scandium aluminum nitride ScAlN2 [C2/m], V_Al⁰, under +1% of biaxial strain in the (11-20) plane ({110} on the underlying cubic axes), 36-atom cell, from the pure elements by LDA (remark: doubtful: it includes the strain energy of another functional's geometry) → E_f 8.12 eV